Calculated properties

| Formula | System | Method | Remark | Result |
|---|---|---|---|---|
| non-crystalline In–Ga–Zn oxide with [In]:[Ga]:[Zn] = 1:4:1 | Ga atom (bonded to 4 O; 3.53 Å from the defect) at interstitial H (charge +1; as a hydroxyl; nearest metals Ga at 2.4 Å, In at 2.8 Å, Ga at 2.8 Å, Ga at 3.0 Å and In at 3.1 Å) | LAK on r²SCAN geometries | such values missed their lab check; a learned potential made the glass | ⁷¹Ga NMR quadrupolar coupling parameter C_Q 15.9 MHz |
| amorphous In-Ga-Zn oxide (In:Ga:Zn = 1:2:1) | Ga atom (with a share of the trapped electrons; neighbours O at 1.93, 1.94, 1.97 and 2.06 Å; nearest metal In at 2.72 Å; 1.79 Å from the defect) at an O vacancy with one H 3.3 Å away (charge -1; as H on metal; the missing O was bonded to 2 Ga and 1 Zn; the metals nearest to the vacant site are In at 1.5 Å, Ga at 1.8 Å, Zn at 2.1 Å, In at 3.2 Å and Ga at 3.3 Å) | r²SCAN | such values missed their lab check; a learned potential made the glass; metals trap two of the electrons, and in HSE06 such forms are almost never as stable as charge +1 | ⁷¹Ga NMR quadrupolar coupling parameter C_Q 6.5 MHz; EFG tensor asymmetry 0.81 |